First-principles data

## Li2Y2Ge2Mo9O24 (R3m)
r2SCAN+rVV10 results
compression modulus: 90 GPa

## hexagonal W2N3
r²SCAN results
ΔHf: -0.19 eV atom⁻¹